PET-OMAD-S (machine-learned potential) gives In2Ga5As7 [R3m, no. 160] a volume per atom of 24.3 A^3/atom.

PET-OMAD-S (machine-learned potential) gives ordered Sr0.5Ca0.5Te [R-3m, no. 166] a volume per atom of 33.5 A^3/atom.